{"compound": "film of CaBi₂ on 3C-SiC(001)", "method": "DFT (r2SCAN)", "interfacial energy [J m⁻²]": 1.39}
{"compound": "film of Cd on AlP(001)", "method": "DFT (r2SCAN)", "interfacial energy [J m⁻²]": 0.88}